WInLaO6 (space group P-31c) was studied in r²SCAN, where its size of the In NMR quadrupolar coupling CQ equals 74.3 MHz, its highest In NQR frequency equals 12.4 MHz, its W-site Vzz equals 3.54 ×10²¹ V/m², its electric field gradient asymmetry η at the tungsten nucleus equals 0.00, its O-site Vzz equals -1.83 ×10²¹ V/m² and its electric field gradient asymmetry η at the oxygen nucleus equals 0.92.
Within r2SCAN+rVV10, ordered KBa0.5Ca0.5Sb (space group Pmc2_1) is found to have a size of the Ca NMR quadrupolar coupling CQ of 1.24 MHz and a highest Ca NQR frequency of 0.243 MHz.